DFT-HSE06 run on tetragonal ordered PbZr0.5Ti0.5O3 (space group P4mm) finished: calculated band gap = 3.49 eV
DFT-r2SCAN run on rhombohedral KBiO2 (space group R-3m) finished: calculated band gap = 1.19 eV
DFT-HSE06 run on MgO (space group Fm-3m) finished: calculated band gap = 6.56 eV; vs experiment: band gap 7.7 eV (direct, optical)
DFT-HSE06 run on monoclinic Mg2CdAs2 (space group Cm) finished: calculated band gap = 0.53 eV
r2SCAN+rVV10 run on hexagonal Ca2NI (space group P6_3/mmc) finished: calculated band gap = 2.72 eV
r2SCAN+U+rVV10 run on LiCoMoCl6 (space group P321) finished: calculated band gap = 2.93 eV
DFT-PBE run on monoclinic Ca2(BH4)3H (space group Pm) finished: calculated band gap = 3.64 eV
HSEsol run on hexagonal RbHgAs (space group P6_3/mmc) finished: calculated band gap = 0.00 eV
DFT-HSE06 run on triclinic BiOF (space group P1) finished: calculated band gap = 4.43 eV; vs experiment: BiOF (P4/nmm): band gap 3.64 eV
DFT-HSE06 run on tetragonal TlBiF4 (space group I4_1/amd) finished: calculated band gap = 4.48 eV
DD-RSH-CAM with spin-orbit coupling run on orthorhombic BaPbBr4 (space group Pmn2_1) finished: calculated band gap = 4.30 eV
DFT-r2SCAN run on cubic RePd7 (space group Fm-3m) finished: calculated band gap = 0.00 eV
DFT-HSE06 run on rhombohedral AgCN (space group R3m) finished: calculated band gap = 4.40 eV
DFT-HSE06 run on hexagonal NbI2Br3 (space group P6_3/mmc) finished: calculated band gap = 2.04 eV
DFT-HSE06 run on trigonal CaCuTeI (space group P3m1) finished: calculated band gap = 2.40 eV
DFT-HSE06 run on monoclinic NO (space group P2_1/m) finished: calculated band gap = 1.29 eV
PBE+U run on monoclinic Cs3CoFeO5 (space group Pm) finished: calculated band gap = 0.99 eV
DFT-PBE run on tetragonal Li2(N3)Cl (space group P4_2/mmc) finished: calculated band gap = 4.40 eV
DFT-HSE06 run on monoclinic BeHBO3 (space group P2_1) finished: calculated band gap = 8.71 eV
DFT-r2SCAN run on triclinic Bi2OCl3F (space group P-1) finished: calculated band gap = 3.50 eV
r2SCANh run on tetragonal MnO2 (space group I4/m) finished: calculated band gap = 2.61 eV; vs experiment: band gap 1.3 eV (α)
DFT-HSE06 run on K2MgSbI (space group P63/mmc) finished: calculated band gap = 2.03 eV
DFT-HSE06 run on rhombohedral GeOS (space group R-3) finished: calculated band gap = 4.01 eV
DFT-HSE06 run on GeI3 (space group R-3) finished: calculated band gap = 2.41 eV
DFT-HSE06 run on monoclinic LaScOSe2 (space group P2_1/m) finished: calculated band gap = 2.29 eV
DFT-HSE06 run on tetragonal CsScS2 (space group I-42d) finished: calculated band gap = 3.97 eV
DFT-HSE06 run on PbBi2O4Br2 (space group I4/mmm) finished: calculated band gap = 0.86 eV
r2SCAN+rVV10 run on trigonal NaYO2 (space group P3m1) finished: calculated band gap = 4.73 eV
DFT-r2SCAN run on orthorhombic RaBaPb2O6 (space group Imm2) finished: calculated band gap = 0.17 eV
DFT-HSE06 run on CaBeVN3 (space group P21) finished: calculated band gap = 2.95 eV
r2SCAN+rVV10 run on monoclinic Au3TeBr (space group P2_1/m) finished: calculated band gap = 0.88 eV
DFT-r2SCAN run on wurtzite BeTe (space group P63mc) finished: calculated band gap = 2.57 eV; vs experiment: BeTe (zinc blende, F-43m): band gap 2.8 eV (300 K, indirect, optical reflection)